[r²SCAN] 0.781 at.% Sb-substituted Ge (Fd-3m, impurity density 3.4×10²⁰ cm⁻³), periodic array of neutral dopants, at the undoped r2SCAN lattice, conduction band edge taken at L (remark: the same calculation in HSE06 missed its lab check): relative shift in the optical (conductivity) effective mass caused by the spin–orbit interaction (undoped host, rigid-band model, matched electron concentration) = 0.0 %
[r²SCAN] Zn-doped InAs (F-43m, 2.8×10²⁰ cm⁻³, 1.56% of In sites substituted), ordered neutral dopants, lattice constants fixed at pristine r2SCAN+rVV10 values (remark: the same calculation in HSE06 missed its lab check): relative change in the optical effective mass due to spin-orbit coupling for the undoped host at the same hole density in the rigid-band approximation = 21 %
[r²SCAN] GaAs (F-43m) with a substitutional zinc concentration of 1.4×10²¹ cm⁻³ (6.25% of the gallium sublattice), periodic dopants in charge state q = 0, undoped lattice parameters from r2SCAN (remark: the same calculation in HSE06 missed its lab check): relative change in the optical effective mass due to spin-orbit coupling for the undoped host at the same hole density in the rigid-band approximation = 17 %
[r²SCAN] 3C-SiC crystal (F-43m) with 3.0×10²¹ arsenic atoms per cubic centimeter incorporated on 6.25% of its silicon sites, periodic dopants in charge state q = 0, undoped lattice parameters from r2SCAN (remark: the same calculation in HSE06 missed its lab check): relative shift in the optical (conductivity) effective mass caused by the spin–orbit interaction (undoped host, rigid-band model, matched electron concentration) = 0.0 %